Calculated properties

With LDA, we obtain for tetragonal Al4 Cu5 In1 (P4/mmm) (remark: doubtful: it includes the strain energy of another functional's geometry) an energy of formation of -0.07 eV/atom. Calculations on monoclinic Ge1 Pd5 (C2/m) with PET-OMat-S (machine-learned potential) yield an energy of formation of -0.29 eV/atom. With PBEsol, we obtain for cubic Mo1 Rh1 Zr2 (Fm-3m) an energy of formation of -0.44 eV/atom. Calculations on cubic Co1 Mg1 Sb1 (F-43m) with PBEsol yield an energy of formation of -0.19 eV/atom.